Compound	Space group	Theory	Orientationally averaged effective hole mass (harmonic average) [mₑ]
MgCd2BeTe4	Cm	GLLB-SC	0.320